r2SCAN gives monoclinic NaCa₅MgNi₃O₁₂ (C2) a bulk modulus K of 130 GPa.
PBEsol gives CoNi6Ga (P-6m2) a maximum local moment m_max of 1.75 μB, a spontaneous magnetization of 0.57 T, a modulus of the electron spin polarization P(EF) of 65 % and a FM stabilisation energy against the most favourable competing order of 6 meV per magnetic atom.
r2SCAN+rVV10 gives rhombohedral Sb₄Se₅S (R-3m) a net magnetic moment μ of 0.00 μB/atom.
r2SCAN gives triclinic In₂IrO₅ (P-1) a maximum local moment m_max of 0.43 μB, a spontaneous magnetization of 0.00 T and a FM stabilisation energy against the most favourable competing order of -16 meV per magnetic atom.
r2SCAN predicts that orthorhombic CuMgAuO₂ (Amm2) (remark: the magnetic order is undecided) has a net magnetic moment μ of 0.00 μB/atom.
r2SCAN+rVV10 gives Mn3CoP3 (P21/m) a net magnetic moment μ of 0.44 μB/atom.
HSE06 gives monoclinic HgZnF₄ (C2/c) a calculated smallest direct band-gap energy Eg,dir of 4.04 eV and a bandgap calculated with spin–orbit coupling (SOC) of 3.76 eV.
r2SCAN+rVV10 gives triclinic TiTa₂O₇ (P-1) a density of 7.57 g/cm³, an energy relative to the most stable decomposition products of 30 meV per atom and a cohesion energy of 7.33 eV atom⁻¹.
r2SCAN predicts that rhombohedral SrCr₃Si (R-3m) has a cell volume per atom of 20.1 A^3/atom.
r2SCAN gives monoclinic Cu₅Ti₅Ta₄NbO₂₅ (P2₁) a heat of formation of -2.63 eV atom⁻¹.
r2SCAN gives brizziite (NaSbO₃) a net magnetic moment μ of 0.00 μB/atom.
r2SCAN predicts that orthorhombic Mn₂Pd (Cmcm) has a cell volume per atom of 14.8 A^3/atom.